DFT results

## Sr3Au2Sn4 (C2/m)
r2SCAN results
elastic constant (C11): 79.8 GPa
elastic constant (C12): 38.4 GPa
elastic constant (C13): 26.0 GPa
elastic constant (C22): 109 GPa
elastic constant (C23): 34.2 GPa
elastic constant (C33): 80.5 GPa

## BaIr2GaAs (I4mm)
r2SCAN results
elastic constant (C11): 191 GPa
elastic constant (C12): 64.5 GPa
elastic constant (C13): 50.0 GPa
elastic constant (C33): 71.4 GPa
elastic constant (C44): 48.4 GPa
elastic constant (C66): 78.8 GPa

## MgUB2O7 (Pbcm)
r2SCAN results
elastic constant (C44): 8.5 GPa
elastic constant (C55): 14.1 GPa
elastic constant (C66): 80.0 GPa

## Ta2S3 (P6322)
r2SCAN results
elastic constant (C11): 229 GPa
elastic constant (C12): 60.4 GPa
elastic constant (C13): 66.1 GPa
elastic constant (C33): 204 GPa
elastic constant (C44): 83.0 GPa